Formula & Case & Functional & Remark & Result \\
\hline
Al(C2H5)2Cl on the Al/Rh-terminated (110) surface of RhAl & - & rev-vdW-DF2 & - & d(Al–Cl) in the adsorbate 2.35 Å \\
hydroxylated wurtzite ZnO(0001), with 5.6 bridging OH per nm² & reaction O-H* + O-GaEt2* → (O)2GaEt* + C2H6 (later ligand exchange; following O-H* + GaEt3 → O-GaEt2* + C2H6; the grafted Ga is bonded to one O and one OH of the surface), 1.08 nm² cell & HSE06-D3(BJ)//r2SCAN+rVV10 & not checked against measurements; the polar slab has an unscreened field & overall reaction energy to separated products, best site found 0.66 eV \\
aqueous reaction Si(NH2)F2-NHSiH3 + HF2⁻ (Si–N scission, SiN_x cluster model) & 1 M etchant, 3 more waters treated explicitly, associative channel & B3LYP-D4/C-PCM & this method missed its lab check; ωB97M-V's Si-N barriers are far below those from measured etch rates & free-energy increase ΔG at 25 °C between the two states identified by ωB97M-V as setting the barrier 26.3 kJ mol⁻¹ \\
stepped H-covered Si(001)-(2×1) with SB steps of the rebonded type & reaction Si2H6(g) + H* → Si2H5* + H2(g) (exchange with a surface group; the molecule's Si atom gives one of its own H atoms to the leaving group, and takes the surface's) at a surface Si atom that is rebonded to a step, 4.73 nm² slab cell & rev-vdW-DF2//r2SCAN+rVV10 & not checked against measurements & adsorption energy of the reactant before it reacts (negative values mean binding) -0.39 eV; energy of reaction between isolated reactants and isolated products -0.36 eV; pre-desorption reaction energy, from separated reactants to adsorbed products -0.42 eV; E_des of the gaseous product 0.06 eV \\
dried amorphous SiO2, with strained, exposed Si and 1.4 free OH per nm² & Si atom (in HI2Si; bonded to H and 2 I, and to O of the surface) of reacted SiH2I2 (split into HI2Si (on O) and H (on Si)), coverage 0.69 per nm² & PBEsol ΔSCF on r2SCAN+rVV10 geometries & not checked against measurements; one small patch, and a learned potential made the glass; the surface is metastable, as it has a lower form; other products may be lower & ΔBE(Si 2p3/2) vs. Si bonded to 2 H and 2 I in SiH2I2(g) -0.18 eV \\
clean AlN(10-10) surface & O atom (in C2H5O; bonded to C, and to Al of the surface) of reacted EtOH (split into C2H5O (on Al) and H (on N)), coverage 1.08 × 10¹⁴ cm⁻² & r2SCAN ΔSCF on r2SCAN+rVV10 geometries & not checked against measurements; other products may be lower & core-level O 1s binding-energy shift (relative to O bonded to H and C in gaseous EtOH) -3.19 eV; initial-state part of the O 1s shift (relative to O bonded to H and C in gaseous EtOH) -1.07 eV; final-state (screening) part of the O 1s shift (relative to O bonded to H and C in gaseous EtOH) -2.12 eV \\
amorphous GaZnO_x (Ga/Zn = 5/1) & nearest metal to an H on metal at interstitial H (charge -1) & LAK ΔSCF on r2SCAN geometries & not checked against measurements; a learned potential made the glass; without the cell's charged background, about 0.2 eV higher per unit of positive charge; some sites include a lasting rearrangement of the glass; most sites probably have a lower form & Ga 2p core-level shift (CLS) averaged over 7 Ga sites and referenced to the mean Ga binding energy in the defect-free film -0.22 eV; lowest shift in Ga 2p core-electron binding energy (ΔCEBE) among 7 gallium sites, measured from the gallium mean in the defect-free film -0.66 eV; Ga 2p chemical shift with respect to the average Ga 2p binding energy in the defect-free film, highest of 7 sites where that atom is gallium 0.19 eV; ΔBE(Ga 2p) vs. the defect-free film's Ga mean, avg. of the 3 sites bonded to 3 O + 1 H -0.02 eV; ΔBE(Ga 2p) vs. the defect-free film's Ga mean, avg. of the 3 sites bonded to 4 O + 1 H -0.38 eV \\
strontium- and hafnium-codoped wurtzite AlN, with 25% and 25% of cation sites occupied, respectively & cell and ions relaxed to zero stress, single Al24Sr12Hf12N48 SQS cell & r2SCAN+rVV10 & - & theoretical density 5.756 g cm⁻³; effective polar phonon frequency perpendicular to the c axis 461 1/cm; effective polar-mode frequency along the c-axis 400 1/cm \\
an isolated pair of neutral Ar and Ta atoms & lowest electronic state found, relative to the separate atoms & scalar-relativistic ωB97M-V & not checked against measurements & interatomic potential energy U(r) at r = 0.3 Å 7626.7 eV; interatomic potential energy U(r) at r = 0.35 Å 5092.4 eV; interatomic potential energy U(r) at r = 0.4 Å 3517.4 eV; interatomic potential energy U(r) at r = 0.45 Å 2470.4 eV; interatomic potential energy U(r) at r = 0.5 Å 1768.3 eV; interatomic potential energy U(r) at r = 0.6 Å 971.9 eV \\
SrF2(111) surface & reaction Sr* + 2 F* + 2 H2(g) → Sr vacancy + SrH2(g) + 2 HF(g) at a top Sr atom (originally bonded to 7 F), lateral cell area of 1.29 nm² & r2SCAN+rVV10 & this method missed its lab check on which materials etch & overall reaction energy per atom removed 11.46 eV \\
CH2C(OH)CHCO adsorbed on Rh(111) & - & RPBE//rev-vdW-DF2 & the same calculation in rev-vdW-DF2 missed its lab check & E_ads (negative if bound) -1.31 eV; ΔE_form with CH4, H2O and H2 gases as the energy reference 6.19 eV \\
(111)-oriented bixbyite In2O3 fluorinated to 3.4 bridging F per nm² and then covered with 1.1 adsorbed HF per nm² & lateral cell area of 1.78 nm² & r2SCAN+rVV10 & a rebuilt layer, which a real surface needn't reach & mean atoms-in-molecules (AIM) charge by Bader partitioning for added H with O coordination number 1 0.62 e; average H–O bond length of added H bonded to 1 O 0.980 Å \\
w-AlN:(Ti,C) with Ti substituting 4.17% of cations and C substituting 4.17% of anions & cell and ions relaxed to zero stress, single Al46Ti2C2N46 SQS cell & r2SCAN meta-GGA & the same calculation in r2SCAN+rVV10 missed its lab check & square of the thickness-mode electromechanical coupling factor k_t 6.6 % \\
amorphous InGaZnO4 of low density (5.53 g/cm³) & O atom (neighbours In at 2.08 Å (which has 5 O), In at 2.12 Å (5 O), In at 2.33 Å (6 O), In at 2.34 Å (6 O)), defect-free, quenched sample 1 & r2SCAN ΔSCF & not checked against measurements; a learned potential made the glass & ΔBE(O 1s) relative to the O mean in the defect-free film 0.02 eV \\
single Ir atom on suspended pristine single-layer h-BN, 2% biaxial tension applied & activated state for permeation through the membrane & r2SCAN+rVV10 & - & distance from the sheet's mid-plane 0.12 Å; QTAIM charge of Ir -0.11 e; atomic moment of iridium by Hirshfeld analysis 0.64 Bohr magnetons; net magnetic moment (spin) 1 Bohr magnetons; minimum Ir–B distance 1.90 Å; minimum Ir–N distance 1.92 Å \\
gaseous AlF(NMe2)2 & - & rev-vdW-DF2//r2SCAN+rVV10 & only r2SCAN+rVV10 has a lab check's verdict & energy change on forming the dimer from two monomers, per dimer -2.45 eV \\